Calculations on MnGe4S5 [I4] (on the lattice of MnGe4Se5) with PBEsol+U+SOC yield a theoretical VBM–CBM gap of 0.90 eV.